First-principles data

[r2SCAN+D3(BJ)] Zr3S2Te2Se2 (No. 1): avg. distance from Te to its 3 NNs = 2.908 Å
[HSE06] Li2RaGeTe2Se2 (Fmm2): avg. distance from Te to its 3 NNs = 2.725 Å
[r2SCAN+D3(BJ)] HfZrTiTe4Se2 (No. 8): avg. distance from Te to its 3 NNs = 2.856 Å, avg. distance from Se to its 3 NNs = 2.624 Å
[rVV10] TiCr2Te6 (No. 12): avg. distance from Te to its 3 NNs = 2.750 Å
[r2SCAN+D3(BJ)] ZrSn2Te2Se4 (Cm): avg. distance from Te to its 3 NNs = 2.923 Å
[r2SCAN+D3(BJ)] HfZrTaTe6 (No. 8): avg. distance from Te to its 3 NNs = 2.856 Å
[r2SCAN+rVV10] ordered Sb8Te2.5Se0.5 (No. 10): avg. distance from Te to its 3 NNs = 3.034 Å, avg. distance from Se to its 3 NNs = 3.042 Å
[r2SCAN+D3(BJ)] ordered WTe0.25S1.75 (No. 6): avg. distance from Te to its 3 NNs = 2.812 Å, avg. distance from S to its 3 NNs = 2.433 Å